Simulation summary

Q: What does transition-state theory on r2SCAN+rVV10 with PBEsol's prefactor give for a lone Cr adatom at a step of Rh(100) whose edge runs along a close-packed row (remark: this method missed its lab check on barriers; the program warned about an electronic state; functionals disagree on its spin; the slab's magnetism may be an artefact)?
A: The hopping rate per path along the step edge, at its foot, at 25 °C is 40000 s⁻¹, the hopping rate per path along the step edge, at its foot, at 100 °C is 1.7e+06 s⁻¹, the hopping rate per path along the step edge, at its foot, at 250 °C is 1.3e+08 s⁻¹ and the hopping rate per path along the step edge, at its foot, at 400 °C is 1.4e+09 s⁻¹.

Q: What does transition-state theory on PBEsol give for a single adatom of Ti at a step of type A (square microfacet) on Zr(0001) (remark: the same calculation in r2SCAN+rVV10 missed its lab check on barriers; functionals disagree on its spin)?
A: The hopping rate per path along the step edge, at its foot, at 25 °C is 720000 s⁻¹, the hopping rate per path along the step edge, at its foot, at 100 °C is 1.7e+07 s⁻¹, the hopping rate per path along the step edge, at its foot, at 250 °C is 5.9e+08 s⁻¹ and the hopping rate per path along the step edge, at its foot, at 400 °C is 4.3e+09 s⁻¹.

Q: What does transition-state theory on PBEsol with r2SCAN+rVV10's prefactor give for a lone Nb adatom at a step of W(110) whose edge runs along a close-packed row (remark: the same calculation in r2SCAN+rVV10 missed its lab check on barriers)?
A: The hopping rate per path along the step edge, at its foot, at 25 °C is 2.9 s⁻¹, the hopping rate per path along the step edge, at its foot, at 100 °C is 730 s⁻¹, the hopping rate per path along the step edge, at its foot, at 250 °C is 410000 s⁻¹ and the hopping rate per path along the step edge, at its foot, at 400 °C is 1.4e+07 s⁻¹.

Task: estimate the transition-state theory on r2SCAN+rVV10 with PBEsol's prefactor result for a lone W adatom on stepped Ru(0001) at the B step (triangular microfacet) (remark: this method missed its lab check on barriers; the adatom is metastable, as it's lower once it enters or rearranges the surface; the program warned about an electronic state; the slab's magnetism may be an artefact).
Answer: hopping rate per path along the step edge, at its foot, at 25 °C 0.0025 s⁻¹, hopping rate per path along the step edge, at its foot, at 100 °C 2.4 s⁻¹, hopping rate per path along the step edge, at its foot, at 250 °C 6100 s⁻¹ and hopping rate per path along the step edge, at its foot, at 400 °C 470000 s⁻¹